compound	symmetry	theory	remark	heat of formation [eV atom⁻¹]
orthorhombic TaNb3AsN3	Pmm2, No. 25	rev-vdW-DF2	doubtful: it includes the strain energy of another functional's geometry	-0.90
cubic RuNiCuGa	F-43m, No. 216	optB88-vdW	-	-0.04
Ga2Al2BAs5	R3m	DFT-PBEsol	-	-0.18
tetragonal AgPd2Sn	P4mm, No. 99	PET-OMat-S (machine-learned potential)	-	-0.23